DFT results

| Formula | Symmetry | System | Theory | Remark | Result |
|---|---|---|---|---|---|
| O_ads on free-standing monolayer penta-PdS2 | - | - | dielectric-dependent range-separated hybrid r2SCAN | - | preferred charge state when the Fermi level lies at the middle of the band gap 0.00 e; sole thermodynamically stable charge 0.00 e |
| bare NiSi(010), in the setting Pnma, whose b is the shortest axis | - | etch step NF3(g) → F (on 1 Si) + NF2 (on 1 Si) (NF3 breaking its N-F bond), 1.13 nm² cell | RPBE//r2SCAN+rVV10 | not checked against measurements; the surface is metastable, as it has a lower form | forward activation barrier starting from the adsorbed reactant 0.09 eV; TS energy relative to separated reactants 0.37 eV; transition-state energy relative to the final state, ETS − EFS 4.00 eV; effective barrier, defined as the largest rise from any state to a later state 0.37 eV |
| AlN (wurtzite), Mg content 16.7% and Si content 16.7% of cation sites | - | (0001)-oriented film at +3% biaxial strain, single Al32Mg8Si8N48 special quasirandom structure | r2SCAN+rVV10 | - | effective coordination of N atoms 3.6; mean bond length around N 1.893 Å |
| HfO2 | No. 29 | Ta_Hf defect, total magnetic moment 2 μB for q = -1 and 1 μB for q = -2 | DD-r2SCAN | one charge is never the lowest (negative U) | configuration coordinate displacement ΔQ for the -1/-2 transition 8.91 amu^½ Å; max. atomic displacement, -1/-2 0.57 Å |